Crystal; Space group; experiment; Functional; Result
NiH2; No. 225; -; DFT-r2SCAN; magnetic moment 0.00 μB per atom
SnZrO4; No. 47; -; r2SCAN, quasi-harmonic to first order; "r²SCAN orientation-averaged coefficient of linear thermal expansion at 300 K 3.3 ppm/°C; linear thermal expansivity α averaged from 300 K to 1000 K using the r2SCAN meta-GGA 4.5 ppm/°C; average Grüneisen parameter at 300 K (r2SCAN) 0.79; constant-volume thermal pressure coefficient at 300 K from the r2SCAN functional 1.98 MPa/K"
AlTc2Ti; No. 225; -; DFT-r2SCAN; magnetic moment 0.00 μB per atom
Nb6AlSn; Pm-3; -; DFT-PBEsol; ΔHf -0.19 eV/atom
inverse trirutile MoCr2O6; -; -; r2SCAN+U; V/N 10.3 Å3/atom
BaW6Br3Cl11; R3; -; DFT-r2SCAN; "density ρ 4.80 g/cc; decomposition energy ΔEd (compound minus competing phases) 13 meV atom⁻¹; E_coh per atom 4.38 eV/atom"
In2TlKSe4; No. 97; -; r2SCAN+rVV10; "modulus of rigidity 17 GPa; Young's modulus of elasticity 43 GPa"
ScTlS2; No. 166; -; r2SCAN+rVV10; "modulus of rigidity 34 GPa; Young's modulus of elasticity 86 GPa"
Be6SiO8; No. 36; -; DFT-r2SCAN; bulk modulus 185 GPa
BaLiSb; No. 194; -; r2SCAN+rVV10; "modulus of rigidity 26 GPa; Young's modulus of elasticity 62 GPa"
2H-WTe2; P63/mmc; WTe2 (Pmn21): formation enthalpy = -38 kJ/mol, or -0.131 eV/atom (single crystal, 298.15 K, fluorine combustion calorimetry); r2SCAN+D4; ΔHf -0.09 eV/atom
GaCoMo; No. 216; -; DFT-r2SCAN; "modulus of rigidity 98 GPa; Young's modulus of elasticity 253 GPa"